According to HSE06, Sm2CuFeO6 (space group P21/c) has a D_calc of 7.57 g/cm³ and a decomposition energy ΔE_d (compound minus competing phases) of 33 meV per atom. In the lab, SrCrO4 (monoclinic, P21/c) shows a density of 3.895 g/cm³ (288 K). At the PBE level, SrCrO4 (space group I41/amd) shows a D_calc of 3.53 g/cm³, a decomposition energy ΔE_d (compound minus competing phases) of -182 meV per atom and an energy of cohesion of 5.47 eV atom⁻¹. According to r2SCAN, CaIrAs (space group No. 63) has a D_calc of 8.97 g/cm³, a decomposition energy ΔE_d (compound minus competing phases) of 30 meV per atom, an energy of cohesion of 4.88 eV atom⁻¹ and a DOS at the Fermi level of 0.28 per eV per atom. At the r2SCAN level, Sr2ScRuO6 (space group No. 11) shows a D_calc of 5.46 g/cm³, a decomposition energy ΔE_d (compound minus competing phases) of 37 meV per atom and an energy of cohesion of 5.83 eV atom⁻¹. At the r2SCAN+U level, NaLiMn2O6 (space group No. 15) shows a D_calc of 3.27 g/cm³ and a decomposition energy ΔE_d (compound minus competing phases) of 242 meV per atom. At the r2SCAN+rVV10 level, CsBi2BS5 (space group C2/m) (no spin) shows a D_calc of 4.90 g/cm³ and an energy of cohesion of 3.72 eV atom⁻¹. According to r2SCAN+rVV10, RbCuO2 (space group Pmmm) has a D_calc of 4.92 g/cm³, a decomposition energy ΔE_d (compound minus competing phases) of 69 meV per atom and an energy of cohesion of 3.75 eV atom⁻¹. According to PBE, Ag2SnSeS2 (space group No. 9) has a D_calc of 5.06 g/cm³, a decomposition energy ΔE_d (compound minus competing phases) of 5 meV per atom, an energy of cohesion of 3.06 eV atom⁻¹ and a DOS at the Fermi level of 0.011 per eV per atom. When MnSiO3 (rhodonite, P-1) is measured, the density is 3.7 g/cm³. At the r2SCAN+U level, manganese(II) metasilicate (space group No. 20) shows a D_calc of 3.12 g/cm³. According to PBE, Mo2Re2C3 (space group P63/mmc) has a D_calc of 13.01 g/cm³, a decomposition energy ΔE_d (compound minus competing phases) of -17 meV per atom, an energy of cohesion of 7.50 eV atom⁻¹ and a DOS at the Fermi level of 0.31 per eV per atom. According to r2SCAN, Rb3ZnP2H (space group Cm) has a D_calc of 2.75 g/cm³ and an energy of cohesion of 2.26 eV atom⁻¹. According to r2SCAN+rVV10, KInTe2 (space group No. 122) has a D_calc of 4.36 g/cm³, a decomposition energy ΔE_d (compound minus competing phases) of 76 meV per atom and an energy of cohesion of 2.95 eV atom⁻¹. According to r2SCAN, LiYb2In3 (space group No. 156) has a D_calc of 7.55 g/cm³, an energy of cohesion of 2.60 eV atom⁻¹ and a DOS at the Fermi level of 0.97 per eV per atom. At the r2SCAN+rVV10 level, Ca2Y2Te5 (space group R-3m) shows a D_calc of 4.90 g/cm³, a decomposition energy ΔE_d (compound minus competing phases) of 45 meV per atom and an energy of cohesion of 4.60 eV atom⁻¹. According to r2SCAN, Mn5O6 (space group No. 5) has a D_calc of 4.73 g/cm³ and an energy of cohesion of 4.92 eV atom⁻¹. According to r2SCAN, FeBe3 (space group P-4m2) has a D_calc of 4.02 g/cm³, a decomposition energy ΔE_d (compound minus competing phases) of 40 meV per atom, an energy of cohesion of 4.15 eV atom⁻¹ and a DOS at the Fermi level of 0.31 per eV per atom. According to PBE, Fe3Rh (space group Fm-3m) has a D_calc of 8.81 g/cm³, a decomposition energy ΔE_d (compound minus competing phases) of 16 meV per atom, an energy of cohesion of 5.13 eV atom⁻¹ and a DOS at the Fermi level of 0.54 per eV per atom. At the r2SCAN level, Lu12Ni2Pb3 (space group No. 139) shows a D_calc of 10.76 g/cm³, a decomposition energy ΔE_d (compound minus competing phases) of 56 meV per atom, an energy of cohesion of 4.44 eV atom⁻¹ and a DOS at the Fermi level of 0.52 per eV per atom. At the r2SCAN+U level, CuCoO(AsO4) (space group C2/c) shows a D_calc of 4.95 g/cm³. At the r2SCAN level, LaAuAs2 (space group No. 62) shows a D_calc of 8.83 g/cm³, a decomposition energy ΔE_d (compound minus competing phases) of 9 meV per atom, an energy of cohesion of 4.20 eV atom⁻¹ and a DOS at the Fermi level of 0.12 per eV per atom. At the r2SCAN level, Rb2NbHO3 (space group No. 107) shows a D_calc of 4.46 g/cm³. According to PBE, Ce2Mn2Cu9Zn6 (space group No. 166) has a D_calc of 7.87 g/cm³, a decomposition energy ΔE_d (compound minus competing phases) of 49 meV per atom, an energy of cohesion of 3.01 eV atom⁻¹ and a DOS at the Fermi level of 1.14 per eV per atom. Experiment gives HfN (NaCl type, Fm-3m) a cohesive energy of 8.03 eV per atom. Experiment gives HfN (fcc, Fm-3m) a density of 13.84 g/cm³ (theoretical density). At the r2SCAN level, hafnium(III) nitride (space group No. 194) shows a D_calc of 13.55 g/cm³, an energy of cohesion of 7.34 eV atom⁻¹ and a DOS at the Fermi level of 0.167 per eV per atom. In experiments on Ca2SiO4 (Pnma), the density is 2.965 g/cm³ (γ (calico-olivine), synchrotron powder diffraction). According to r2SCAN, gamma-calcium orthosilicate has a D_calc of 2.98 g/cm³, a decomposition energy ΔE_d (compound minus competing phases) of -24 meV per atom and an energy of cohesion of 6.21 eV atom⁻¹.